Computed values

According to LDA, polar orthorhombic (Pca21) ZrO<sub>2</sub> with Ca on 3.12% of the cation sites and W on 3.12% of the cation sites (σ = 0, Zr<sub>30</sub>CaWO<sub>64</sub> SQS (one configuration), homogeneous P reversal through P4_2/nmc) (remark: not checked against measurements) has a polarisation switching barrier of 32.0 meV per formula unit, an energy of the polarization-reversed state with respect to the starting state, for a fixed dopant arrangement of -3.0 meV per formula unit and a ferroelectric polarization P<sub>s</sub> along c, half of the total reversal 2P_s of 56.0 μC cm⁻².
At the r2SCAN-D4/SMD//B3LYP-D4 level, the aqueous oxidation of the Si-C bond of Si(OSiH3)2(OH)-CH3 (a cluster model of a low-k organosilicate) by H2O2 with F⁻ (3 further explicit waters, etchant at 1 mol/L, its parts already together, multistep oxidation) (remark: this method missed its lab check; the change with temperature is unreliable) shows a log10(k<sub>Eyring</sub>/s⁻¹) per bond at 80 °C with 1 mol/L pre-associated etchant of -4.8.
According to r²SCAN, an O atom (bonded to 2 In and 1 Ga; 3.42 Å from the defect) at an O vacancy with one H 3.7 Å away (charge -1; as H on metal; the missing O was bonded to 1 In and 2 Zn; the metals nearest to the vacant site are In at 1.7 Å, Zn at 1.8 Å, Zn at 1.9 Å, Zn at 2.5 Å and Zn at 3.2 Å) in low-density non-crystalline InGaZnO<sub>4</sub> (mass density 5.24 g/cm³) (remark: not checked against measurements; a learned potential made the glass; metals trap two of the electrons, and in HSE06 such forms are almost never as stable as charge +1; without the cell's charged background, about 0.2 eV higher per unit of positive charge; with the core hole its sign may differ) has an O 1s binding energy shift in the initial-state approximation, relative to the O mean in the pristine film of -0.47 eV and an initial-state oxygen 1s core-electron binding energy minus that of the same atom without the defect of -0.32 eV.
At the r²SCAN level, an O atom (bonded to 1 In and 2 Ga; 3.31 Å from the defect) at an O vacancy holding one H (charge -1; as H on metal; the missing O was bonded to 2 In, 1 Ga and 1 Zn; nearest metals In at 1.7 Å, Zn at 2.2 Å, Ga at 2.3 Å, In at 3.1 Å and Ga at 3.4 Å) in amorphous mixed oxide of indium, gallium and zinc in the atomic proportions 2:3:1 (remark: such values missed their lab check; a learned potential made the glass; it may ionize in a larger cell; metals trap two of the electrons, and in HSE06 such forms are almost never as stable as charge +1) shows an oxygen-17 quadrupolar coupling C_Q of 5.82 MHz and a quadrupolar asymmetry parameter η<sub>Q</sub> of 0.36.
According to HSE06, a defect pair of Ge at the Ga position and Li at the Ga position in wurtzite gallium nitride (charge +1, spin 1, about C1 symmetry, nucleus: N with 3 Ga at 1.94 to 1.95 Å and 1 Li at 2.33 Å, with the most spin) has a spin-up minus spin-down p occupation in the atom's PAW sphere of 0.508 electrons.
At the rev-vdW-DF2 level, the reaction NH* + O* → OH* + N* on Si-terminated CoSi2(111) precovered with 9.9 N per nm² (supercell area of 1.12 nm²) (remark: this method missed its lab check on clean surfaces' barriers; the surface itself rearranges; the layer rearranges into a higher form than its reference, and a lower one may exist; the program warned about an electronic state; may include a further rebuilding of the surface) shows an E<sub>TS</sub> − E(separately adsorbed products) of 0.46 eV.
At the HSE06 on r2SCAN geometries level, an O atom (neighbours Ga at 1.88 Å (which has 4 O), Ga at 1.91 Å (4 O), In at 2.19 Å (4 O); 2.44 Å from the defect) at an O vacancy holding one H (charge 0; as H on metal; the missing O was bonded to 3 In; nearest metals In at 2.1 Å, In at 2.2 Å, In at 2.3 Å, Ga at 3.0 Å and Zn at 3.4 Å) in amorphous mixed oxide of indium, gallium and zinc in the atomic proportions 4:2:3 (remark: not checked against measurements; a learned potential made the glass; it may ionize in a larger cell; this form is never the stable one in HSE06) shows a ¹⁷O a<sub>iso</sub> of -111 MHz, a smallest-magnitude principal component of the oxygen-17 hyperfine interaction of -101 MHz, an intermediate-magnitude principal component of the oxygen-17 hyperfine interaction of -101 MHz and a principal value of A(¹⁷O) with the largest magnitude of -131 MHz.
At the DD-PBE0 on HSE06 geometries level, Si on Hf's site next to interstitial Cu in monoclinic HfO2 (space group P21/c) (charge +2, spin 1/2, about C1 symmetry) shows a net unpaired spin on all copper atoms combined of 0.66 electrons, a net unpaired spin on all hafnium atoms combined of -0.01 electrons, a net unpaired spin on all oxygen atoms combined of 0.35 electrons and a net unpaired spin on all silicon atoms combined of 0.00 electrons.
According to HISS, a near-interface Si dangling bond with two O and one Si back-bonds at SiO<sub>2</sub> on Si(001) (model 2) (0.9 Å into the amorphous SiO2 from interface 1, total charge 0, reaction: Si-Cl + H2O → Si-OH + HCl) (remark: one path at one site in one model; not checked against measurements) has a barrier for the forward reaction of 1.53 eV, a reverse activation energy of 1.77 eV and a reaction energy, ΔE of -0.24 eV.
According to r²SCAN, polar o-phase (Pca21) ZrO<sub>2</sub> containing uncompensated O vacancies at a site concentration of 1.56% (biaxially strained (+2%) (001) film, Zr<sub>32</sub>O<sub>63</sub> cell, single-domain reversal with O anions crossing the cation planes, through the Pbcm structure) (remark: the same calculation in r2SCAN+rVV10 missed its lab check; real films switch at far lower fields) has a forward-switching intrinsic E<sub>c</sub>, from the steepest gradient of the energy–polarization path of 13.7 MV/cm and a homogeneous-switching coercive field from the path's steepest slope, backward of 13.8 MV/cm.
At the r2SCAN on HSE06 geometries level, Ga on Si's site next to interstitial Cu in α-quartz SiO2 (space group P3221) (charge +1, spin 1/2, about C1 symmetry, nucleus: O with 2 Si at 1.63 to 1.66 Å and 1 Cu at 2.37 Å, 2.37 Å from the atom with the most spin) shows an electric quadrupole interaction constant eQV_zz/h of O-17 of -4.63 MHz and a local spin population from Voronoi analysis of 0.024 electrons.
At the PBEsol level, the band of the bend of SiH bonded to three Si (the higher in wavenumber of 2 such; one mode per cell) at the reacting site after the step BH3(g) → BH2* + H* (at neighbouring atoms of two dimers in one row (bare Si and bare Si)) on Si(001)-(2×1) surface terminated with hydrogen except at the reaction site (2.4 nm² surface cell) (remark: the product may have lower forms) shows a vibrational frequency in the harmonic approximation of 642 cm-1.